Calculated properties

O-covered Ir(111) (3.9 O atoms per nm² on the terrace), etch step *IrO + *O → IrO2(g) (the Ir is an adatom, and takes O from the terrace), surface unit cell of 1.02 nm²
functional: r2SCAN+rVV10
Ir-O separation at the saddle point (bond formed in the reaction): 2.46 Å
Ir-O distance at the transition state, a bond that the reaction breaks, shorter of two: 2.64 Å
r‡(Ir-O), longer of two cleaved bonds: 3.71 Å
lower-bound estimate of the imaginary harmonic frequency at the transition state: 219 1/cm